Computed values

According to DFT (LDA), BaPd3Au2 in P6/mmm has a cell volume per atom of 19 Å^3/atom.
At the DFT-PBEsol level, trigonal Hf4CN3 in P-3m1 shows a second-order elastic constant C33 of 577.6 GPa, a second-order elastic constant C44 of 127.6 GPa, a ν_VRH of 0.241, a polycrystalline P-wave velocity of 5.968 km s⁻¹, a shear sound speed (polycrystalline) of 3.485 km s⁻¹ and a θ_D from the mean sound velocity of 507.6 K.